Simulation summary

compound & symmetry & method & result \\
\hline
Ag$_{2}$RuLa$_{3}$ & #71 & r2SCAN & V$_{zz}$ at the Ru nucleus -5.89 ×10²¹ V/m²; (V$_{xx}$ − V$_{yy}$)/V$_{zz}$ at the Ru site 0.39; magnitude of the Ru quadrupole coupling constant 65.6 MHz; highest NQR transition frequency for Ru 19.1 MHz; V$_{zz}$ at the Ag nucleus 4.48 ×10²¹ V/m²; (V$_{xx}$ − V$_{yy}$)/V$_{zz}$ at the Ag site 0.21 \\
Ru$_{3}$LaBa$_{4}$O$_{12}$ & #8 & r2SCAN & V$_{zz}$ at the La nucleus -8.46 ×10²¹ V/m²; (V$_{xx}$ − V$_{yy}$)/V$_{zz}$ at the La site 0.29; magnitude of the La quadrupole coupling constant 42.2 MHz; highest NQR transition frequency for La 8.96 MHz \\
PaPtFeO$_{6}$ & #163 & r2SCAN+U & average Fe Bader charge 1.98 e; average Pt Bader charge 1.55 e; average Pa Bader charge 2.94 e; average O Bader charge -1.08 e \\
AgY$_{3}$Ca$_{3}$S$_{8}$ & #166 & r2SCAN & electron effective mass 0.51 m_e \\
U$_{3}$Rb$_{3}$Ge$_{2}$O$_{13}$ & #190 & r2SCAN+U & Ge–O nearest-neighbor distance 1.74 Å; U–O nearest-neighbor distance 2.12 Å; Rb–O nearest-neighbor distance 3.01 Å \\
Ga$_{2}$RaAs$_{2}$O$_{7}$ & #155 & r2SCAN shifted to the HSE06 gap & direct absorption onset at α = 1 μm⁻¹ 5.61 eV; computed optical absorption onset relative to E$_{g}$ 0.13 eV; direct absorption onset at α = 10 μm⁻¹ 5.61 eV; optical absorption coefficient for vertical transitions at a wavelength of 589 nm 0.00 per μm; maximum theoretical PV efficiency for a 0.5-micrometer-thick absorber (direct absorption only) 0.0 % \\
C$_{21}$H$_{16}$NOP & #2 & r2SCAN+rVV10 & number of electrons in occupied 2p states per C atom 2.8; occupied C 2p band center relative to the valence band maximum -4.91 eV; number of electrons in occupied 1s states per H atom 0.7; occupied H 1s band center relative to the valence band maximum -6.06 eV; number of electrons in occupied 3p states per P atom 2.8; occupied P 3p band center relative to the valence band maximum -2.81 eV \\
Cr$_{2}$TiB$_{4}$ & #71 & r2SCAN & average Bader volume of Ti 7.8 Å3; average Bader volume of Cr 9.2 Å3; average Bader volume of B 8.4 Å3 \\
CsBrCl & I4/mmm & r2SCAN+rVV10 & density of states effective mass for electrons 3.2 m_e; N$_{c}$ at 300 K 1.4e+20 cm⁻³; energy difference between the first and second conduction bands 2.31 eV; m$_{h}$* 1.4 m_e; hole density-of-states effective mass 5.3 m_e; valence-band effective DOS at 300 K 3.1e+20 cm⁻³ \\
AlZn$_{5}$Ti$_{6}$ & #65 & r2SCAN & unscreened free-carrier plasma energy ħω_p 2.44 eV; lowest bulk plasmon energy 15.53 eV; −ε$_{1}$/ε$_{2}$ at 633 nm 0.05; fraction of incident sunlight absorbed by an opaque specimen 45 %; visible transmittance T$_{vis}$ at a film thickness of 10 nm 22 %; spectral width of the hyperbolic regime 0.00 eV \\
PaCe$_{2}$Rb$_{3}$Te$_{6}$ & #12 & r2SCAN+rVV10 & average volume per atom 39.4 Å^3/atom \\
CuCaRbH$_{4}$ & #11 & r2SCAN & hull distance 0.0 meV/atom; energy of cohesion 2.72 eV atom⁻¹; density ρ 3.00 g cm⁻³ \\
NiLuBC & #129 & r2SCAN & mean interband ε″ (800–2500 nm) 21 \\
Cr$_{2}$V$_{2}$Ti & #63 & r2SCAN & resistivity–mean free path product along the worst axis 28.2 ×10⁻¹⁶ Ω m² \\
Sn$_{12}$Ni$_{4}$Ca & #204 & r2SCAN & average Bader volume of Ca 15.4 Å3; average Bader volume of Ni 15.6 Å3; average Bader volume of Sn 25.8 Å3 \\
CoTaO4 & #12 & r2SCAN+U & Ta–O nearest-neighbor distance 1.79 Å; Co–O nearest-neighbor distance 1.85 Å \\